First-principles data

* ordered Hf0.2Zr0.8O2 (space group I4/mmm), -1.5% (001) biaxial strain: SCAN CBM effective mass 0.78 mₑ